{"compound": "Ag2 Al1 Se4 Te1", "space_group": "P1", "system": "Ge dopant on an Al site, site fraction 1/4", "method": "DFT-PBEsol", "substitution energy [eV]": 1.02}
{"compound": "Au2Ag", "space_group": "I4/mmm", "system": "Pt substituting for Ag, 1 in 9", "method": "DFT-r2SCAN", "remark": "doubtful", "substitution energy [eV]": 0.03}
{"compound": "ordered GaP0.75As0.25", "space_group": "R3m", "system": "Cd dopant on a Ga site (site 6 of 8), site fraction 1/24", "method": "PET-OMAD-S+D3(BJ) (machine-learned potential)", "substitution energy [eV]": 1.38}
{"compound": "ordered Ga0.5Al0.5Te", "space_group": "P-6m2", "system": "Zn dopant on a Ga site, site fraction 1/8", "method": "BEEF-vdW", "remark": "doubtful: it includes the strain energy of another functional's geometry", "substitution energy [eV]": 0.39}
{"compound": "Cd1 O3 Sr2", "space_group": "Imm2", "system": "Zn dopant on a Cd site, site fraction 1/5", "method": "SOGGA", "remark": "doubtful: it includes the strain energy of another functional's geometry", "substitution energy [eV]": -0.24}
{"compound": "Ag1 Al4 Cu1 Pt2", "space_group": "Pmm2", "system": "Ge dopant on an Al site (site 4 of 4), site fraction 1/16", "method": "WC", "remark": "doubtful: it includes the strain energy of another functional's geometry", "substitution energy [eV]": 1.06}
{"compound": "rhombohedral perovskite LAO", "system": "Sn dopant on an Al site, site fraction 1/8", "method": "PET-OMat-S+D3(BJ) (machine-learned potential)", "substitution energy [eV]": 5.43}
{"compound": "palladium silicide", "space_group": "P31m", "system": "Ga dopant on a Si site (site 2 of 2), site fraction 1/9", "method": "r2SCAN+SOC", "remark": "doubtful: it includes the strain energy of another functional's geometry", "substitution energy [eV]": -0.02}
{"compound": "Fe2 Pd1 Rh1", "space_group": "P4/mmm", "system": "Au dopant on a Pd site, site fraction 1/8", "method": "DFT-HSE06", "remark": "doubtful: it includes the strain energy of another functional's geometry", "substitution energy [eV]": 0.58}
{"compound": "Ca5 Cd1 Cu2", "space_group": "Fmmm", "system": "Li dopant on a Cd site, site fraction 1/4", "method": "DFT-r2SCAN", "substitution energy [eV]": 0.96}
{"compound": "cubic Laves phase TaCr2", "system": "Au dopant on a Ta site, site fraction 1/8", "method": "DFT-HSE06", "substitution energy [eV]": 1.18}
{"compound": "MgLa2Zn4In3", "space_group": "C222", "system": "Hg substituting for In (4-fold site), 1 in 9", "method": "SG4", "remark": "doubtful: it includes the strain energy of another functional's geometry", "substitution energy [eV]": 0.19}